Crystal	Space group	Method	Remark	Calculated band gap [eV]
K2NiAs2	Cmcm	DFT-PBE	doubtful: the gap is so narrow that the bands may be crossed or inverted	0.09
Fe2CoCu	Pmmm	DFT-PBEsol	-	0.00